First-principles data

Crystal  Space group  Case  Functional  Average volume per atom [Å^3/atom]
potassium silver fluoride K2AgF5  P4/mmm, no. 123  -  r2SCAN meta-GGA  18
intermetallic Mn2AlIn3  Fmmm, no. 69  -  PET-OMat-S (machine-learned potential)  20
intermetallic NiCuSn2  P-3m1, no. 164  -  r2SCAN meta-GGA  18
D022 NbAl3  I4/mmm  -1.6% biaxial strain in the (110) plane  SCAN+rVV10  15